Computed values

Q: What does PW91 give for a vanadium dopant on a molybdenum site (site 1 of 2) in Mo<sub>2</sub>BiAgO<sub>8</sub> in I-4 (1/4 substitution)?
A: The net spin moment of the cell is 1 μB and the largest spin moment on one atom is 0.221 μB.

Q: What does GGA-PBE give for C<sub>N</sub> (next to 1 P) in TiPN<sub>3</sub> in Amm2 (1/18 substitution)?
A: The net spin moment of the cell is 1 μB and the largest spin moment on one atom is 0.242 μB.

Task: estimate the WC result for a neutral Cs vacancy in Cs4LiFeBr8 in P4/mmm (28-atom cell) (remark: doubtful: the moment doesn't fit the electron count, so bands are partly filled on this k-mesh).
Answer: net spin moment of the cell 6.589 μB and largest spin moment on one atom 2.757 μB

Task: estimate the LAK result for a neutral Mg vacancy in MgO in Fm-3m (32-atom cell).
Answer: net spin moment of the cell 2 μB and largest spin moment on one atom 0.184 μB

Q: What does GGA-PBE give for Sb substituting for Si in ZnSiN2 in P3m1 (under +1.2% of biaxial strain in the (0001) plane (on the ordered crystal's own axes), 1 in 9)?
A: The net spin moment of the cell is 0.906 μB and the largest spin moment on one atom is 0.152 μB.

Task: estimate the SCC-DFTB+LJ (tight binding) result for neutral v<sub>C</sub> in C in Fmmm (periodic cell with 24 atoms) (remark: doubtful: the moment doesn't fit the electron count, so bands are partly filled on this k-mesh).
Answer: net spin moment of the cell 1.538 μB and largest spin moment on one atom 0.503 μB

Task: estimate the r²SCAN result for a neutral Si vacancy in 3C-SiC in F-43m (32-atom cell).
Answer: net spin moment of the cell 2 μB and largest spin moment on one atom 0.247 μB

Q: What does DFT-LDA give for neutral v<sub>In</sub> in Ga<sub>3</sub>InN<sub>4</sub> in P6<sub>3</sub>mc (periodic cell with 32 atoms)?
A: The net spin moment of the cell is 2.939 μB and the largest spin moment on one atom is 0.706 μB.

Task: estimate the GGA-PBEsol result for a neutral Na vacancy in O3-NaRhO2 in R-3m (under -3% of biaxial strain in the (0001) plane, 28-atom cell).
Answer: net spin moment of the cell 0.996 μB and largest spin moment on one atom 0.105 μB

Task: estimate the GGA-PBEsol result for S<sub>Cl</sub> in LaCl<sub>3</sub> in P-3 (1/18 substitution).
Answer: net spin moment of the cell 1 μB and largest spin moment on one atom 0.467 μB

Task: estimate the r2SCAN+D3(BJ) result for Sb<sub>Te</sub> (site 2 of 2) in Mo<sub>2</sub>SSe<sub>2</sub>Te in P3m1 (1/6 substitution) (remark: doubtful).
Answer: net spin moment of the cell 0.005 μB and largest spin moment on one atom 0.000 μB

Task: estimate the r²SCAN result for N<sub>O</sub> (3-fold site) in M'-type TaYO<sub>4</sub> (6.25% N-doped).
Answer: net spin moment of the cell 1 μB and largest spin moment on one atom 0.591 μB

Task: estimate the GGA-PBE result for Ni substituting for Pt in RhPt in R-3m (25% Ni) (remark: doubtful).
Answer: net spin moment of the cell 2.007 μB

Q: What does GGA-PBE give for neutral v<sub>Zn</sub> in SnZn<sub>4</sub>SiO<sub>8</sub> in F-43m (periodic cell with 28 atoms) (remark: doubtful: the moment doesn't fit the electron count, so bands are partly filled on this k-mesh)?
A: The net spin moment of the cell is 1.147 μB and the largest spin moment on one atom is 0.095 μB.

Q: What does GGA-PBEsol give for In<sub>Zn</sub> (next to 3 S and 1 Se) in Zn<sub>2</sub>SSe in R3m (1/14 substitution)?
A: The net spin moment of the cell is 0.924 μB and the largest spin moment on one atom is 0.228 μB.

Q: What does GGA-PBEsol give for Br<sub>Cl</sub> in H<sub>4</sub>MnO<sub>2</sub>Cl<sub>2</sub> in C2/m (1/8 substitution) (remark: not the ground state; doubtful: the cell isn't fully relaxed)?
A: The net spin moment of the cell is 20 μB and the largest spin moment on one atom is 4.457 μB.